Simulation summary

DD-PBE0 on HSE06 geometries gives a hydrogen–gallium defect pair (H_i–Ga_Si) in 4H-carborundum (P6_3mc, hexagonal) (polytype: 4H, site: Si (k), charge: -1, electron spin: 1/2, symmetry: ~Cs) (remark: this charge is never the stable one) a summed spin population Σρ(C) of 0.35 electrons, a summed spin population Σρ(Ga) of 0.01 electrons, a summed spin population Σρ(H) of 0.47 electrons and a summed spin population Σρ(Si) of 0.17 electrons.
r2SCAN on HSE06 geometries predicts that substitutional sodium (Na_C) in cubic diamond (carbon) (defect charge 0, electron spin 3/2, local symmetry close to Td) has a summed spin population Σρ(C) of 2.84 electrons and a summed spin population Σρ(Na) of 0.15 electrons.